amorphous In-Ga-Zn-O (In:Ga:Zn = 10:1:1), O atom (neighbours In at 2.13 Å (which has 5 O), In at 2.20 Å (4 O), In at 2.23 Å (6 O), In at 2.36 Å (6 O); 3.44 Å from the defect) at an O vacancy holding one H (charge 0; as H on metal; the missing O was bonded to 4 In; nearest metals In at 1.9 Å, In at 2.0 Å, In at 2.5 Å, In at 2.9 Å and In at 4.1 Å) / HSE06 on r2SCAN geometries (remark: not checked against measurements; a learned potential made the glass; it may ionize in a larger cell; this form is never the stable one in HSE06) / A$_{iso}$(¹⁷O): -54.2 MHz / principal value of A(¹⁷O) with the smallest magnitude: -45.2 MHz / ¹⁷O hyperfine principal value (intermediate in magnitude): -45.5 MHz / largest-magnitude principal component of the oxygen-17 hyperfine interaction: -71.8 MHz
amorphous In-Ga-Zn-O (In:Ga:Zn = 1:1:4), O atom (neighbours Ga at 1.85 Å (which has 4 O), Zn at 1.94 Å (4 O), In at 2.05 Å (2 O); 3.57 Å from the defect) at an O vacancy holding one H (charge 0; as H on metal; the missing O was bonded to 1 In and 2 Zn; nearest metals Zn at 1.8 Å, Zn at 1.9 Å, In at 2.5 Å, Zn at 2.8 Å and In at 3.0 Å) / HSE06 on r2SCAN geometries (remark: not checked against measurements; a learned potential made the glass; this form is never the stable one in HSE06) / A$_{iso}$(¹⁷O): -43.1 MHz / principal value of A(¹⁷O) with the smallest magnitude: -23.1 MHz / ¹⁷O hyperfine principal value (intermediate in magnitude): -23.1 MHz / largest-magnitude principal component of the oxygen-17 hyperfine interaction: -83.2 MHz
a-In-Ga-O (cation ratio In:Ga = 1:5), O atom (neighbours Ga at 1.87 Å (which has 5 O), Ga at 1.89 Å (4 O), In at 2.26 Å (6 O); 4.05 Å from the defect) at an O vacancy holding one H (charge 0; as H on metal; the missing O was bonded to 1 In and 2 Ga; nearest metals Ga at 1.9 Å, In at 2.2 Å, Ga at 2.3 Å, Ga at 3.1 Å and Ga at 3.5 Å) / LAK on r2SCAN geometries (remark: not checked against measurements; a learned potential made the glass; this form is never the stable one in HSE06) / A$_{iso}$(¹⁷O): -56.8 MHz / principal value of A(¹⁷O) with the smallest magnitude: -46.8 MHz / ¹⁷O hyperfine principal value (intermediate in magnitude): -47.2 MHz / largest-magnitude principal component of the oxygen-17 hyperfine interaction: -76.4 MHz
amorphous In-Ga-Zn-O (In:Ga:Zn = 2:1:1), O atom (neighbours In at 2.16 Å (which has 6 O), In at 2.20 Å (4 O), In at 2.30 Å (6 O), In at 2.32 Å (6 O); 3.62 Å from the defect) at an O vacancy holding one H (charge 0; as H on metal; the missing O was bonded to 3 In and 1 Zn; nearest metals In at 2.0 Å, In at 2.1 Å, In at 2.4 Å, Zn at 2.5 Å and Zn at 3.5 Å) / LAK on r2SCAN geometries (remark: not checked against measurements; a learned potential made the glass; it may ionize in a larger cell; this form is never the stable one in HSE06) / A$_{iso}$(¹⁷O): -73.9 MHz / principal value of A(¹⁷O) with the smallest magnitude: -63.5 MHz / ¹⁷O hyperfine principal value (intermediate in magnitude): -64.0 MHz / largest-magnitude principal component of the oxygen-17 hyperfine interaction: -94.3 MHz
amorphous In-Ga-Zn-O (In:Ga:Zn = 1:1:2), O atom (neighbours Ga at 1.87 Å (which has 4 O), Zn at 1.90 Å (3 O), In at 2.25 Å (6 O); 3.27 Å from the defect) at an O vacancy holding one H (charge 0; as H on metal; the missing O was bonded to 1 In, 1 Ga and 2 Zn; nearest metals In at 1.6 Å, Zn at 2.3 Å, Zn at 2.4 Å, Ga at 2.4 Å and Ga at 3.5 Å) / r²SCAN (remark: not checked against measurements; a learned potential made the glass; this form is never the stable one in HSE06) / A$_{iso}$(¹⁷O): -27.9 MHz / principal value of A(¹⁷O) with the smallest magnitude: -16.1 MHz / ¹⁷O hyperfine principal value (intermediate in magnitude): -16.2 MHz / largest-magnitude principal component of the oxygen-17 hyperfine interaction: -51.5 MHz
a-Ga-Zn-O (cation ratio Ga:Zn = 1:5), O atom (neighbours Zn at 1.95 Å (which has 4 O), Zn at 1.96 Å (3 O), Zn at 2.00 Å (3 O), Zn at 2.02 Å (4 O); 2.86 Å from the defect) at an O vacancy holding one H (charge 0; as H on metal; the missing O was bonded to 5 Zn; nearest metals Zn at 2.0 Å, Zn at 2.2 Å, Zn at 2.2 Å, Zn at 2.4 Å and Zn at 2.5 Å) / HSE06 on r2SCAN geometries (remark: not checked against measurements; a learned potential made the glass; it may ionize in a larger cell; this form is never the stable one in HSE06) / A$_{iso}$(¹⁷O): -89.0 MHz / principal value of A(¹⁷O) with the smallest magnitude: -83.0 MHz / ¹⁷O hyperfine principal value (intermediate in magnitude): -83.0 MHz / largest-magnitude principal component of the oxygen-17 hyperfine interaction: -102 MHz
amorphous In-Ga-Zn-O (In:Ga:Zn = 4:1:1), O atom (neighbours Zn at 1.97 Å (which has 4 O), In at 2.09 Å (5 O), In at 2.09 Å (3 O); 3.5 Å from the defect) at an O vacancy with one H 4.2 Å away (charge 0; as H on metal; the missing O was bonded to 1 In and 2 Ga; the metals nearest to the vacant site are In at 1.9 Å, Zn at 2.0 Å, In at 2.4 Å, In at 2.5 Å and Ga at 3.4 Å) / LAK on r2SCAN geometries (remark: not checked against measurements; a learned potential made the glass; the structure isn't a minimum in HSE06; this form is never the stable one in HSE06) / A$_{iso}$(¹⁷O): -37.3 MHz / principal value of A(¹⁷O) with the smallest magnitude: -25.3 MHz / ¹⁷O hyperfine principal value (intermediate in magnitude): -25.9 MHz / largest-magnitude principal component of the oxygen-17 hyperfine interaction: -60.6 MHz
amorphous In-Ga-Zn-O (In:Ga:Zn = 1:3:6), O atom (neighbours Zn at 1.90 Å (which has 2 O), In at 2.07 Å (5 O), In at 2.13 Å (5 O); 3.03 Å from the defect) at an O vacancy holding one H (charge 0; as H on metal; the missing O was bonded to 1 Ga and 3 Zn; nearest metals Zn at 1.5 Å, Zn at 1.9 Å, Zn at 2.3 Å, Ga at 2.5 Å and In at 3.6 Å) / r²SCAN (remark: not checked against measurements; a learned potential made the glass; it may ionize in a larger cell; this form is never the stable one in HSE06) / A$_{iso}$(¹⁷O): -51.2 MHz / principal value of A(¹⁷O) with the smallest magnitude: -43.2 MHz / ¹⁷O hyperfine principal value (intermediate in magnitude): -43.4 MHz / largest-magnitude principal component of the oxygen-17 hyperfine interaction: -67.1 MHz
amorphous phase of InGaZnO$_4$ (3 K/ps quench), O atom (neighbours Ga at 1.80 Å (which has 2 O), Ga at 1.87 Å (4 O), In at 2.24 Å (6 O); 2.74 Å from the defect) at an O vacancy holding one H (charge 0; as H on metal; the missing O was bonded to 2 In and 1 Ga; nearest metals Ga at 1.7 Å, In at 2.0 Å, In at 2.4 Å, Ga at 3.3 Å and Zn at 3.4 Å) / HSE06 on r2SCAN geometries (remark: not checked against measurements; a learned potential made the glass; it may ionize in a larger cell; this form is never the stable one in HSE06) / A$_{iso}$(¹⁷O): -15.4 MHz / principal value of A(¹⁷O) with the smallest magnitude: -3.8 MHz / ¹⁷O hyperfine principal value (intermediate in magnitude): -4.0 MHz / largest-magnitude principal component of the oxygen-17 hyperfine interaction: -38.4 MHz
amorphous In-Ga-Zn-O (In:Ga:Zn = 3:2:1), O atom (neighbours Zn at 1.96 Å (which has 3 O), In at 2.12 Å (5 O), In at 2.25 Å (5 O), In at 2.26 Å (6 O); 2.36 Å from the defect) at an O vacancy holding one H (charge 0; as H on metal; the missing O was bonded to 1 In, 1 Ga and 2 Zn; nearest metals Zn at 1.9 Å, Ga at 1.9 Å, Zn at 2.4 Å, In at 2.4 Å and Ga at 2.6 Å) / LAK on r2SCAN geometries (remark: not checked against measurements; a learned potential made the glass; this form is never the stable one in HSE06) / A$_{iso}$(¹⁷O): -35.0 MHz / principal value of A(¹⁷O) with the smallest magnitude: -25.1 MHz / ¹⁷O hyperfine principal value (intermediate in magnitude): -25.4 MHz / largest-magnitude principal component of the oxygen-17 hyperfine interaction: -54.4 MHz
a-Ga-Zn-O (cation ratio Ga:Zn = 2:1), O atom (neighbours Ga at 1.93 Å (which has 4 O), Ga at 1.97 Å (5 O), Ga at 1.99 Å (3 O), Zn at 2.07 Å (4 O); 3.2 Å from the defect) at an O vacancy holding one H (charge 0; as H on metal; the missing O was bonded to 3 Ga; nearest metals Ga at 1.7 Å, Ga at 2.0 Å, Ga at 2.0 Å, Zn at 3.5 Å and Ga at 3.5 Å) / r²SCAN (remark: not checked against measurements; a learned potential made the glass; this form is never the stable one in HSE06) / A$_{iso}$(¹⁷O): -58.0 MHz / principal value of A(¹⁷O) with the smallest magnitude: -51.0 MHz / ¹⁷O hyperfine principal value (intermediate in magnitude): -51.1 MHz / largest-magnitude principal component of the oxygen-17 hyperfine interaction: -71.8 MHz
amorphous In-Ga-Zn-O (In:Ga:Zn = 3:1:2), O atom (neighbours Ga at 1.86 Å (which has 4 O), Ga at 1.88 Å (4 O), Ga at 1.89 Å (3 O); 3.09 Å from the defect) at an O vacancy with one H 3.6 Å away (charge 0; as H on metal; the missing O was bonded to 3 In and 1 Ga; the metals nearest to the vacant site are Zn at 1.7 Å, Ga at 1.8 Å, In at 2.5 Å, Zn at 2.9 Å and Zn at 3.5 Å) / LAK on r2SCAN geometries (remark: not checked against measurements; a learned potential made the glass; this form is never the stable one in HSE06) / A$_{iso}$(¹⁷O): -65.9 MHz / principal value of A(¹⁷O) with the smallest magnitude: -56.8 MHz / ¹⁷O hyperfine principal value (intermediate in magnitude): -56.9 MHz / largest-magnitude principal component of the oxygen-17 hyperfine interaction: -83.9 MHz
amorphous In-Ga-Zn-O (In:Ga:Zn = 2:1:3), O atom (neighbours Ga at 1.89 Å (which has 5 O), Zn at 2.01 Å (4 O), In at 2.20 Å (5 O), In at 2.21 Å (5 O); 2.87 Å from the defect) at an O vacancy with one H 2.9 Å away (charge 0; as H on metal; the missing O was bonded to 3 In; the metals nearest to the vacant site are In at 2.1 Å, In at 2.5 Å, In at 2.6 Å, Ga at 2.7 Å and Ga at 3.1 Å) / r²SCAN (remark: not checked against measurements; a learned potential made the glass; the structure isn't a minimum in HSE06; it may ionize in a larger cell; this form is never the stable one in HSE06) / A$_{iso}$(¹⁷O): -59.5 MHz / principal value of A(¹⁷O) with the smallest magnitude: -49.1 MHz / ¹⁷O hyperfine principal value (intermediate in magnitude): -49.2 MHz / largest-magnitude principal component of the oxygen-17 hyperfine interaction: -80.1 MHz
amorphous In-Ga-Zn oxide (In:Ga:Zn = 5:1:6), O atom (neighbours Zn at 1.88 Å (which has 3 O), Zn at 2.01 Å (4 O), Zn at 2.02 Å (4 O), Zn at 2.10 Å (4 O); 2.3 Å from the defect) at an O vacancy with one H 4.0 Å away (charge 0; as H on metal; the missing O was bonded to 4 Zn; the metals nearest to the vacant site are Zn at 1.7 Å, Zn at 1.9 Å, Zn at 2.0 Å, In at 2.5 Å and Zn at 3.2 Å) / r²SCAN (remark: not checked against measurements; a learned potential made the glass; it may ionize in a larger cell; this form is never the stable one in HSE06) / A$_{iso}$(¹⁷O): -29.5 MHz / principal value of A(¹⁷O) with the smallest magnitude: -17.9 MHz / ¹⁷O hyperfine principal value (intermediate in magnitude): -18.4 MHz / largest-magnitude principal component of the oxygen-17 hyperfine interaction: -52.2 MHz
a-Ga-Zn-O (cation ratio Ga:Zn = 1:2), O atom (neighbours Ga at 1.83 Å (which has 3 O), Ga at 1.91 Å (5 O), Zn at 1.98 Å (4 O); 2.83 Å from the defect) at an O vacancy (charge +1; the missing O was bonded to 3 Ga and 1 Zn; nearest metals Ga at 1.7 Å, Ga at 1.9 Å, Ga at 2.3 Å, Zn at 2.4 Å and Ga at 3.1 Å) / HSE06 on r2SCAN geometries (remark: not checked against measurements; a learned potential made the glass; this form is never the stable one in HSE06) / A$_{iso}$(¹⁷O): -45.2 MHz / principal value of A(¹⁷O) with the smallest magnitude: -35.4 MHz / ¹⁷O hyperfine principal value (intermediate in magnitude): -35.8 MHz / largest-magnitude principal component of the oxygen-17 hyperfine interaction: -64.4 MHz
amorphous Ga-Zn oxide (Ga:Zn = 1:1), O atom (neighbours Ga at 1.87 Å (which has 5 O), Ga at 1.91 Å (3 O), Zn at 1.98 Å (4 O); 2.33 Å from the defect) at an O vacancy holding one H (charge 0; as H on metal; the missing O was bonded to 2 Ga and 2 Zn; nearest metals Ga at 1.7 Å, Ga at 1.9 Å, Zn at 2.2 Å, Zn at 2.4 Å and Zn at 3.5 Å) / r²SCAN (remark: not checked against measurements; a learned potential made the glass; this form is never the stable one in HSE06) / A$_{iso}$(¹⁷O): -43.1 MHz / principal value of A(¹⁷O) with the smallest magnitude: -32.4 MHz / ¹⁷O hyperfine principal value (intermediate in magnitude): -32.6 MHz / largest-magnitude principal component of the oxygen-17 hyperfine interaction: -64.5 MHz
a-In-Ga-O (cation ratio In:Ga = 2:1), O atom (neighbours Ga at 1.83 Å (which has 3 O), Ga at 1.95 Å (5 O), In at 2.23 Å (6 O); 2.86 Å from the defect) at an O vacancy (charge +1; the missing O was bonded to 2 In and 1 Ga; nearest metals Ga at 1.8 Å, In at 2.1 Å, In at 2.3 Å, In at 3.2 Å and Ga at 3.3 Å) / LAK on r2SCAN geometries (remark: not checked against measurements; a learned potential made the glass; the structure isn't a minimum in HSE06; it may ionize in a larger cell; this form is never the stable one in HSE06) / A$_{iso}$(¹⁷O): -66.4 MHz / principal value of A(¹⁷O) with the smallest magnitude: -55.5 MHz / ¹⁷O hyperfine principal value (intermediate in magnitude): -55.6 MHz / largest-magnitude principal component of the oxygen-17 hyperfine interaction: -88.0 MHz
a-Ga-Zn-O (cation ratio Ga:Zn = 5:1), O atom (neighbours Ga at 1.81 Å (which has 3 O), Ga at 1.96 Å (4 O), Zn at 2.11 Å (6 O); 2.78 Å from the defect) at an O vacancy (charge +1; the missing O was bonded to 3 Ga; nearest metals Ga at 1.5 Å, Ga at 1.7 Å, Ga at 3.0 Å, Ga at 3.2 Å and Ga at 3.6 Å) / r²SCAN (remark: not checked against measurements; a learned potential made the glass; this form is never the stable one in HSE06) / A$_{iso}$(¹⁷O): -39.4 MHz / principal value of A(¹⁷O) with the smallest magnitude: -27.1 MHz / ¹⁷O hyperfine principal value (intermediate in magnitude): -27.8 MHz / largest-magnitude principal component of the oxygen-17 hyperfine interaction: -63.3 MHz
amorphous In-Ga-Zn-O (In:Ga:Zn = 4:2:3), O atom (neighbours Ga at 1.93 Å (which has 4 O), In at 2.10 Å (3 O), In at 2.10 Å (5 O), Zn at 2.30 Å (5 O); 3.19 Å from the defect) at an O vacancy holding one H (charge 0; as H on metal; the missing O was bonded to 3 In and 1 Zn; nearest metals In at 1.9 Å, In at 2.4 Å, Zn at 2.5 Å, In at 2.6 Å and Zn at 3.6 Å) / LAK on r2SCAN geometries (remark: not checked against measurements; a learned potential made the glass; it may ionize in a larger cell; this form is never the stable one in HSE06) / A$_{iso}$(¹⁷O): -59.7 MHz / principal value of A(¹⁷O) with the smallest magnitude: -50.0 MHz / ¹⁷O hyperfine principal value (intermediate in magnitude): -50.3 MHz / largest-magnitude principal component of the oxygen-17 hyperfine interaction: -78.8 MHz